DFT results

compound & space group & system & functional & result \\
\hline
ZnO & P63mc & (11-20) biaxial strain, ε = +1% & Tersoff (force field) & energy relative to the unstrained cell 1.794 meV/atom; mean in-plane stress, positive in tension 2.557 GPa \\
ordered Cd0.8Hg0.2S0.8Te0.2 & Imm2 & (001) biaxial strain, ε = +2% & Stillinger-Weber (force field) & energy relative to the unstrained cell 5.821 meV/atom; mean in-plane stress, positive in tension 1.708 GPa \\
MgZnSe2 & P3m1 & -1% uniaxial strain along [0001] & DFT (PBEsol) & energy relative to the unstrained cell 0.667 meV/atom; uniaxial stress, positive in tension -0.733 GPa \\
ordered AlP0.75Sb0.25 & Amm2 & ε_[100] = +1%, uniaxial & vdW-DF3-opt2 & energy relative to the unstrained cell 0.747 meV/atom; uniaxial stress, positive in tension 1.065 GPa \\
NaZnSeH & R-3m & (11-20) biaxial strain, ε = +0.75% & rev-vdW-DF2 & energy relative to the unstrained cell 0.277 meV/atom; mean in-plane stress, positive in tension 0.430 GPa \\
ScZrTaO6 & P42nm & (001) biaxial strain, ε = +2.4% & DFT (r2SCAN) & energy relative to the unstrained cell 15.28 meV/atom; mean in-plane stress, positive in tension 8.093 GPa \\
ZnMoN2 & P63/mmc & +0.75% biaxial strain in the (10-10) plane & AM05 & energy relative to the unstrained cell 1.643 meV/atom; mean in-plane stress, positive in tension 3.878 GPa \\
Hg3SSe2 & P3m1 & ε_[11-20] = -0.8%, uniaxial & PET-MAD-S 1.6 (machine-learned potential) & energy relative to the unstrained cell 0.230 meV/atom; uniaxial stress, positive in tension -0.314 GPa \\
ordered Ga0.5Al0.5As & P3m1 & (0001) biaxial strain, ε = +1% & optPBE-vdW & energy relative to the unstrained cell 2.071 meV/atom; mean in-plane stress, positive in tension 1.438 GPa \\
NaSbSe2 & R-3m & +0.75% biaxial strain in the (11-20) plane & MS0 & energy relative to the unstrained cell 0.540 meV/atom; mean in-plane stress, positive in tension 0.614 GPa \\
bromellite (BeO) & - & ε_[1-100] = +2.4%, uniaxial & DFT (PBEsol) & energy relative to the unstrained cell 4.458 meV/atom; uniaxial stress, positive in tension 9.134 GPa \\
ordered Fe3Al0.5Ga0.5Si2 & I4/mmm & ε_[001] = +1.5%, uniaxial & PET-MAD-S 1.6 (machine-learned potential) & energy relative to the unstrained cell 2.446 meV/atom; uniaxial stress, positive in tension 4.621 GPa \\